Calculated properties

We ran r2SCAN+rVV10 on individual Mn atom on a free-standing 1H-WS2 monolayer in which O occupies one S site of the upper S plane (TS for passing through the sheet) and found that its z (mid-plane of the sheet = 0) is -0.04 Å, its Bader charge of Mn is 0.73 e, its site-projected moment of Mn (Hirshfeld scheme) is 2.27 μ_B, its net magnetic moment (spin) is 3 μ_B, its minimum Mn–O distance is 2.13 Å and its minimum Mn–W distance is 2.23 Å.

When one Cu atom on a free-standing trigonal-prismatic (1H) NbS2 monolayer missing one S atom from its upper face (TS for passing through the sheet) is calculated with rev-vdW-DF2, the z (mid-plane of the sheet = 0) is -0.41 Å, the Bader charge of Cu is 0.22 e, the site-projected moment of Cu (Hirshfeld scheme) is 0.00 μ_B, the net magnetic moment (spin) is 0 μ_B, the minimum Cu–S distance is 2.12 Å and the minimum Cu–Nb distance is 2.56 Å.

We ran r2SCAN+rVV10 on single Li atom on a freestanding h-BN sheet, one layer thick, with one N atom removed (adsorbed from above) (remark: this method missed its lab check) and found that its z (mid-plane of the sheet = 0) is 1.77 Å.

We ran r2SCAN+rVV10 on one Cu atom on a free-standing GaS monolayer missing one S atom from its upper face (TS for passing through the sheet) and found that its z (mid-plane of the sheet = 0) is -1.29 Å, its Bader charge of Cu is 0.33 e, its site-projected moment of Cu (Hirshfeld scheme) is 0.05 μ_B, its net magnetic moment (spin) is 1 μ_B, its minimum Cu–Ga distance is 2.32 Å and its minimum Cu–S distance is 2.33 Å.

When one Zn atom on a free-standing trigonal-prismatic (1H) MoSe2 monolayer missing one Se atom from its upper face (adsorption minimum, atom coming from beneath the sheet) is calculated with r2SCAN+rVV10 (remark: this method missed its lab check), the z (mid-plane of the sheet = 0) is -4.35 Å.

We ran r2SCAN+rVV10 on one K atom on a free-standing trigonal-prismatic (1H) MoS2 monolayer missing one S atom from its upper face (TS for passing through the sheet) and found that its z (mid-plane of the sheet = 0) is -0.84 Å, its Bader charge of K is 0.63 e, its site-projected moment of K (Hirshfeld scheme) is 0.03 μ_B, its net magnetic moment (spin) is 1 μ_B, its minimum K–Mo distance is 2.49 Å and its minimum K–S distance is 2.52 Å.

When single W atom on freestanding h-BN monolayer with a 21.8° tilt grain boundary of pentagon-heptagon (5-7) pairs containing N-N bonds (at its most stable site) is calculated with r2SCAN+rVV10, the z (mid-plane of the sheet = 0) is -1.08 Å, the Bader charge of W is 1.52 e, the site-projected moment of W (Hirshfeld scheme) is 1.70 μ_B, the net magnetic moment (spin) is 2 μ_B, the minimum W–N distance is 1.96 Å and the minimum W–B distance is 2.10 Å.

We ran r2SCAN+rVV10 on one Bi atom on free-standing monolayer 1H-WS2 with a vacancy of one W and three of its S neighbours (cut from the upper face) (where it lands from below) (remark: this method missed its lab check) and found that its z (mid-plane of the sheet = 0) is -2.29 Å.

When a single Al adatom on suspended single-layer 1H-MoS2 containing one S vacancy in its upper face, at 4% biaxial tension (adsorbed from above) is calculated with r2SCAN+rVV10 (remark: this method missed its lab check), the z (mid-plane of the sheet = 0) is 1.35 Å.

We ran r2SCAN+rVV10 on individual Ru atom on a free-standing 1H-MoTe2 monolayer in which O occupies one Te site of the upper Te plane (adsorption minimum, atom coming from beneath the sheet) (remark: this method missed its lab check) and found that its z (mid-plane of the sheet = 0) is -2.84 Å.

We ran r2SCAN+rVV10 on one Rh atom on free-standing monolayer 1H-MoS2 with one S vacancy in the upper face, at 2% biaxial tension (where it lands from above) (remark: this method missed its lab check) and found that its z (mid-plane of the sheet = 0) is 1.79 Å.

When one Li atom on a free-standing InSe monolayer missing one Se atom from its upper face (adsorption minimum, atom coming from beneath the sheet) is calculated with r2SCAN+rVV10 (remark: this method missed its lab check), the z (mid-plane of the sheet = 0) is -3.87 Å.

We ran r2SCAN+rVV10 on one Ta atom on a free-standing GaSe monolayer missing one Se atom from its upper face (adsorbed from above) (remark: this method missed its lab check; the atom pulls one of the sheet's from its place) and found that its z (mid-plane of the sheet = 0) is 2.69 Å.

When individual Ir atom on a free-standing 1H-MoTe2 monolayer in which O occupies one Te site of the upper Te plane (at its most stable site) is calculated with r2SCAN+rVV10, the z (mid-plane of the sheet = 0) is -0.65 Å, the Bader charge of Ir is -0.71 e, the site-projected moment of Ir (Hirshfeld scheme) is 0.03 μ_B, the net magnetic moment (spin) is 1 μ_B, the minimum Ir–Mo distance is 2.36 Å and the minimum Ir–Te distance is 2.57 Å.

When 1T-ZrS2 monolayer, free-standing, with one top-side S point vacancy and one Sc atom (adsorption minimum, atom coming from beneath the sheet) is calculated with r2SCAN+rVV10 (remark: this method missed its lab check), the z (mid-plane of the sheet = 0) is -2.47 Å.

We ran r2SCAN+rVV10 on atomic phosphorus (one atom) on a freestanding monolayer h-BN nanosheet with a single N-site vacancy (the relaxed defect's two sides differ, and one is called the upper, where it lands from below) and found that its height above the sheet's mid-plane is -1.29 Å, its Bader charge on P is -0.46 e, its magnetic moment in the PAW sphere of P is 0.00 μB, its closest P···B contact distance between guest and sheet is 1.88 Å, its displacement of the most displaced sheet atom is 0.87 Å and its net spin moment is 0.00 μ_B.

When one Ni atom on a free-standing trigonal-prismatic (1H) TaS2 monolayer missing one S atom from its upper face (at its most stable site) is calculated with rev-vdW-DF2, the z (mid-plane of the sheet = 0) is -1.73 Å, the Bader charge of Ni is 0.17 e, the site-projected moment of Ni (Hirshfeld scheme) is 0.00 μ_B, the net magnetic moment (spin) is 0 μ_B, the minimum Ni–S distance is 2.11 Å and the minimum Ni–Ta distance is 2.62 Å.

When one Rh atom on free-standing monolayer 1H-MoTe2 with one Te vacancy in the upper face (where it lands from below) is calculated with r2SCAN+rVV10 (remark: this method missed its lab check), the z (mid-plane of the sheet = 0) is -2.90 Å.